Calculated properties

- a free-standing (110) film of 6 cation layers cut from rutile (P42/mnm) TiO2, 2×1 cell, bare, doped with 1 Be for Ti and 1 O vacancy per 38 Å² cell, dopants in the second cation layer: PBEsol on r2SCAN+rVV10 geometries (remark: not checked against measurements) solution energy (taking up wurtzite BeO and giving off rutile TiO2) 2.085 eV per Be, Δ(E_vac,near − E_vac,far) on doping (faces near to and far from the dopants) 0.07 eV